Simulation summary

reduced-density amorphous InGaZnO4 (ρ = 5.24 g cm⁻³), O atom (bonded to 1 Ga and 2 Zn at 1.82 to 1.97 Å), defect-free, quenched sample 7
functional: r2SCAN with semicore states
remark: such values missed their lab check; a learned potential made the glass
quadrupole coupling C_Q of ¹⁷O: 4.85 MHz